Computed values

Pt3Ni2In in P4/mmm by vdW-DF-C09 (remark: doubtful: it includes the strain energy of another functional's geometry) => formation energy -0.1 eV/atom
LiFeTi2O6 in R3 by HSE06 (remark: not the ground state) => formation energy -2.7 eV/atom
CaCd2ZnTe4 in R3m by PBEsol => formation energy -0.6 eV/atom
TaWTi2Si4 in Pmm2 by MS2 (remark: doubtful: it includes the strain energy of another functional's geometry) => formation energy -0.2 eV/atom
LaInS3 in Pnma by PET-OMat-S (machine-learned potential) => formation energy -1.4 eV/atom
NaHf2N3 in P-3m1 by RPA@r2SCAN => formation energy -1.6 eV/atom
CO2 in Ibam by HSE06 (remark: doubtful: it includes the strain energy of another functional's geometry) => formation energy -0.7 eV/atom
MgSr2Zn in P4/mmm by vdW-DF2 => formation energy -0.2 eV/atom
Ta2MoZn in P4/mmm by optB88-vdW => formation energy -0.1 eV/atom
Cd2Zn2S3Se in Amm2 by vdW-DF3-opt2 (remark: doubtful: it includes the strain energy of another functional's geometry) => formation energy -0.8 eV/atom
HgZn2SeTe2 in Imm2 by LDA (remark: doubtful: it includes the strain energy of another functional's geometry) => formation energy -0.3 eV/atom
Y2CoNiSe6 in R-3 by PBEsol => formation energy -1.0 eV/atom
HfTe in P63mc by r2SCAN => formation energy -0.2 eV/atom
BaSrBi2O2S3 in Cm by r2SCAN => formation energy -1.7 eV/atom
Na3LiSe2 in P-4m2 by HSE06 => formation energy -1.2 eV/atom
Co3Al2Ge in Cmmm by PBEsol => formation energy -0.5 eV/atom
Ir4Bi4SeS3 in R3 by PET-MAD-S 1.6 (machine-learned potential) => formation energy -0.3 eV/atom
CdZn4S4Te in R3m by r2SCAN+rVV10 => formation energy -0.8 eV/atom
BiScF6 in R-3 by r2SCAN (remark: doubtful) => formation energy -3.4 eV/atom
AlB2-type ZrB2 by PBEsol => formation energy -1.1 eV/atom [measured: formation enthalpy = -322.59 kJ/mol (298 K)]
CuSiP2 in I-42d by HSE06 => formation energy -0.1 eV/atom
CsBrCl2 in P63/mmc by r2SCAN => formation energy -1.3 eV/atom
AlGeSi6 in R3 by OFR2 (remark: doubtful: it includes the strain energy of another functional's geometry) => formation energy 0.2 eV/atom
InGa3AsSb3 in Pm by r2SCAN+D3(BJ) => formation energy -0.2 eV/atom